First-principles data

We ran BEEF-vdW on rev-vdW-DF2 geometries on an ordered monolayer of the carboxylic acid C12H22O2 (R-COOH → RCOO* + ½ H2, R = undec-10-enyl) on bare Ir(111) (5.24 molecules per nm², 1 per cell) (remark: not checked against measurements; a thicker slab probably binds a little more strongly) and found that its reaction energy per molecule relative to the uncoated surface and gas-phase molecules (negative = favorable) is -1.00 eV. When an ordered monolayer of the thiol C6HF5S (R-SH → RS* + H*, R = pentafluorophenyl, H* on a surface anion) on clean (101) facet of anatase-phase TiO2 (areal density 3.45 nm⁻², 2-molecule supercell) is calculated with rev-vdW-DF2 (remark: not checked against measurements), the reaction energy per molecule relative to the uncoated surface and gas-phase molecules (negative = favorable) is -0.94 eV and the area-normalized reaction energy with respect to the uncoated substrate and the vapor (negative values favorable) is -3.2 eV/nm². We ran optB88-vdW on rev-vdW-DF2 geometries on an ordered monolayer of the phosphonic acid C11H25O4P (R-PO(OH)2 → RPO3H* + H*, R = 11-hydroxyundecyl, H* on a surface anion) on bare m-ZrO2(-111) surface (areal density 4.51 nm⁻², 2-molecule supercell) (remark: not checked against measurements; a proton has passed between the heads, so the equation gives their average form) and found that its reaction energy per molecule relative to the uncoated surface and gas-phase molecules (negative = favorable) is -3.98 eV. We ran BEEF-vdW on rev-vdW-DF2 geometries on an ordered monolayer of the thiol C12H10S (R-SH → RS* + ½ H2, R = biphenyl-4-yl) on adsorbate-free Ni(111) surface (areal density 3.21 nm⁻², 1-molecule supercell) (remark: not checked against measurements) and found that its reaction energy per molecule relative to the uncoated surface and gas-phase molecules (negative = favorable) is -1.71 eV and its work function of the surface without the monolayer is 5.27 eV. When an ordered monolayer of the amine C8H19N (R-NH2 → RNH2*, R = octyl) on clean (110) facet of NiAl (areal density 3.46 nm⁻², 2-molecule supercell) is calculated with BEEF-vdW on rev-vdW-DF2 geometries (remark: not checked against measurements), the reaction energy per molecule relative to the uncoated surface and gas-phase molecules (negative = favorable) is -0.96 eV and the work function of the surface without the monolayer is 4.91 eV. We ran rev-vdW-DF2 on an ordered monolayer of the phosphonic acid C11H25O4P (R-PO(OH)2 → RPO3H* + H*, R = 11-hydroxyundecyl, H* on a surface anion) on clean (10-10) facet of AlN (areal density 4.32 nm⁻², 2-molecule supercell) (remark: not checked against measurements; protons moved, so the layer isn't quite the equation's product; the molecules pull a cation off the surface, and may etch it) and found that its reaction energy per molecule relative to the uncoated surface and gas-phase molecules (negative = favorable) is -6.46 eV and its area-normalized reaction energy with respect to the uncoated substrate and the vapor (negative values favorable) is -27.9 eV/nm². When an ordered monolayer of the phosphonic acid C11H25O4P (R-PO(OH)2 → RPO3H* + ½ H2, R = 11-hydroxyundecyl) on adsorbate-free Al(111) surface (areal density 4.15 nm⁻², 2-molecule supercell) is calculated with optB88-vdW on rev-vdW-DF2 geometries (remark: not checked against measurements; a thicker slab binds a little more weakly), the reaction energy per molecule relative to the uncoated surface and gas-phase molecules (negative = favorable) is -4.00 eV. When an ordered monolayer of the phosphonic acid C6H2F5O3P (R-PO(OH)2 → RPO3H* + ½ H2, R = pentafluorophenyl) on clean (110) facet of RuAl (areal density 3.19 nm⁻², 2-molecule supercell) is calculated with BEEF-vdW on rev-vdW-DF2 geometries (remark: not checked against measurements; r2SCAN+rVV10's magnetism here may be an artefact), the reaction energy per molecule relative to the uncoated surface and gas-phase molecules (negative = favorable) is -1.89 eV and the work function of the surface without the monolayer is 4.91 eV.